First-principles data

W2MoSnC4 in P3m1 / HSE12s+SOC / mean atomic volume: 12.9 A^3/atom
Zr2NbSiC4 in P3m1 / r2SCAN meta-GGA / mass density: 5.091 g/cm^3 / mean NN distance: 2.038 Å / cell length a: 3.410 Å / c-axis length: 11.39 Å / mean distance d_avg of the 4 nearest atoms from the Zr site: 2.169 Å
Ga2Sb in P63/mmc, uniaxial strain ε = -1.2% along [0001] / SCAN (remark: doubtful) / DOS within ~0.2 eV of EF: 0.407 states/eV per atom / energy relative to the unstrained structure: 0.482 meV atom⁻¹
CuGeF6 in P-1, biaxially strained by -1.5% in the (001) plane / sX-LDA / magnetic moment: 0.12 Bohr magnetons per atom